Calculated properties

abstraction Si(OCH<sub>3</sub>)<sub>4</sub>(g) + F(g) → Si(OCH<sub>2</sub>)(OCH<sub>3</sub>)<sub>3</sub>(g) + HF(g); PBE0-D3(BJ) on a saddle from the learned potential OrbMol-v2 (remark: not checked against measurements; DFT didn't confirm this saddle); E<sub>elec</sub>(TS) − E<sub>elec</sub>(separated reactants) on the doublet surface -7.9 kJ mol⁻¹
gas-phase insertion pathway from ZrF<sub>4</sub> + SiF<sub>2</sub> to Zr(SiF<sub>3</sub>)F<sub>3</sub>; PBE0-D3(BJ) on a saddle from the learned potential OrbMol-v2 (remark: not checked against measurements; DFT didn't confirm this saddle); electronic energy of the transition state for step 2 of 2 on the singlet pathway relative to the separated reactants -59.7 kJ mol⁻¹
gas-phase oxidative addition Rh(MeCp) + CH4 → RhH(MeCp)(CH3); PBE0-D3(BJ) on a saddle from the learned potential OrbMol-v2 (remark: not checked against measurements; DFT didn't confirm this saddle); triplet-path energy of transition state 1 of 2 relative to the isolated reactants (electronic, no ZPE) 247.2 kJ mol⁻¹
gas-phase silylation NbCp(CO)4 + SiH4 → Nb(SiH3)(CO)4 + CpH; ωB97M-V on a saddle from the learned potential OrbMol-v2 (remark: not checked against measurements; DFT didn't confirm this saddle); electronic energy change from the separated reactants to the transition structure on the singlet potential energy surface 318.8 kJ mol⁻¹
gas-phase ligand exchange Pt(CH3)3Cp + Si2H6 → PtH(CH3)2Cp + CH3SiH2SiH3; PW6B95-D3(BJ) on a saddle from the learned potential OrbMol-v2 (remark: not checked against measurements; DFT didn't confirm this saddle); electronic energy change from the separated reactants to the transition structure on the singlet potential energy surface 148.0 kJ mol⁻¹
metathesis reaction WO<sub>2</sub>Cl<sub>2</sub> + Al(C<sub>2</sub>H<sub>5</sub>)<sub>3</sub> → WO<sub>2</sub>(C<sub>2</sub>H<sub>5</sub>)Cl + Al(C<sub>2</sub>H<sub>5</sub>)<sub>2</sub>Cl in the gas phase; r2SCAN-D4 on a saddle from the learned potential OrbMol-v2 (remark: not checked against measurements; DFT didn't confirm this saddle); electronic energy change from the separated reactants to the transition structure on the singlet potential energy surface -63.1 kJ mol⁻¹
the gas-phase abstraction Sn(CH3)4 + Br → Sn(CH2)(CH3)3 + HBr; r2SCAN-D4 on a saddle from the learned potential OrbMol-v2 (remark: not checked against measurements; DFT didn't confirm this saddle); E<sub>elec</sub>(TS) − E<sub>elec</sub>(separated reactants) on the doublet surface 7.9 kJ mol⁻¹
Ta((CH<sub>3</sub>)<sub>3</sub>CN)(N(CH<sub>3</sub>)<sub>2</sub>)3 + SiHCl<sub>3</sub> gas-phase silylation to Ta((CH<sub>3</sub>)<sub>3</sub>CN)(N(CH<sub>3</sub>)<sub>2</sub>)2(SiCl<sub>3</sub>) + HN(CH<sub>3</sub>)<sub>2</sub>; PBE0-D3(BJ) on a saddle from the learned potential OrbMol-v2 (remark: not checked against measurements; DFT didn't confirm this saddle); electronic energy of the transition state for step 2 of 2 on the singlet pathway relative to the separated reactants 28.6 kJ mol⁻¹
gas-phase abstraction SiH(N(CH3)2)3 + O → Si(N(CH3)2)3 + OH; ωB97M-V on a saddle from the learned potential OrbMol-v2 (remark: not checked against measurements; DFT didn't confirm this saddle); electronic energy of the transition state with respect to the separated reactants, triplet pathway -12.0 kJ mol⁻¹
W(CO)<sub>5</sub> + GeH<sub>4</sub> → WH(GeH<sub>3</sub>)(CO)<sub>5</sub> (gas phase, oxidative addition); r2SCAN-D4 on a saddle from the learned potential OrbMol-v2 (remark: not checked against measurements; DFT didn't confirm this saddle); electronic energy of the transition state for step 2 of 2 on the singlet pathway relative to the separated reactants 174.2 kJ mol⁻¹
protonolysis reaction RuH<sub>2</sub>(O)F<sub>2</sub>(g) + H<sub>2</sub>(g) → RuH<sub>3</sub>(O)F(g) + HF(g); PBE0-D3(BJ) on a saddle from the learned potential OrbMol-v2 (remark: not checked against measurements; DFT didn't confirm this saddle; a species has a lower, rearranged form); electronic energy change from the separated reactants to the transition structure on the singlet potential energy surface 101.4 kJ mol⁻¹
metathesis reaction Al(C<sub>2</sub>H<sub>5</sub>)(CH<sub>3</sub>)<sub>2</sub> + Zn(C<sub>2</sub>H<sub>5</sub>)<sub>2</sub> → Al(C<sub>2</sub>H<sub>5</sub>)<sub>2</sub>(CH<sub>3</sub>) + Zn(C<sub>2</sub>H<sub>5</sub>)(CH<sub>3</sub>) in the gas phase; PBE0-D3(BJ) on a saddle from the learned potential OrbMol-v2 (remark: not checked against measurements; DFT didn't confirm this saddle); electronic energy change from the separated reactants to the transition structure on the singlet potential energy surface -62.0 kJ mol⁻¹
homogeneous gas reaction ScBr<sub>3</sub> + SiCl<sub>3</sub> → ScBr<sub>2</sub> + SiBrCl<sub>3</sub> (abstraction route); PBE0-D3(BJ) on a saddle from the learned potential OrbMol-v2 (remark: not checked against measurements; DFT didn't confirm this saddle); E<sub>elec</sub>(TS) − E<sub>elec</sub>(separated reactants) on the doublet surface -46.4 kJ mol⁻¹
the gas-phase ligand exchange NbI5 + Al(C2H5)3 → Nb(C2H5)I4 + Al(C2H5)2I; r2SCAN-D4 on a saddle from the learned potential OrbMol-v2 (remark: not checked against measurements; DFT didn't confirm this saddle); electronic energy of the transition state for step 2 of 2 on the singlet pathway relative to the separated reactants -53.8 kJ mol⁻¹
gas-phase protolysis PtH2(CH3)Cp + H2 → PtH3Cp + CH4; PBE0-D3(BJ) on a saddle from the learned potential OrbMol-v2 (remark: not checked against measurements; DFT didn't confirm this saddle); electronic energy change from the separated reactants to the transition structure on the singlet potential energy surface 323.6 kJ mol⁻¹
NiCl<sub>2</sub> + SiHCl<sub>3</sub> → NiH(SiCl<sub>3</sub>)Cl<sub>2</sub> (gas phase, oxidative addition); ωB97M-V on a saddle from the learned potential OrbMol-v2 (remark: not checked against measurements; DFT didn't confirm this saddle; a far lower saddle may exist); transition-state electronic energy relative to the separated reactants (quintet path, step 1 of 2) 489.4 kJ/mol; transition-state electronic energy relative to the separated reactants (quintet path, step 2 of 2) 439.9 kJ/mol